{"formula": "ZnInPS", "sg": "R3m", "xc": "HSE06", "cell volume per atom [Å³/atom]": 23.1}